First-principles data

According to r2SCAN molecular dynamics, the recoil ejection of SiH from the surface of Si₀.₅Ge₀.₅(100)-(2×1):H, one H per dimer atom, with an added O areal density of 1.6 nm⁻² (kick along the outward normal to the group SiH as a whole, which has 2 Si-Ge and 1 Si-O bonds to the surface and whose Si lies 1.36 Å below the highest atom, 1.22 nm² cell at 0 K, one trajectory after a recoil of 11.69 eV) has a Δz(SiH, t = 73.93 fs) of 3.50 angstrom and a Δz(SiH, t = 94.84 fs) of 4.01 angstrom.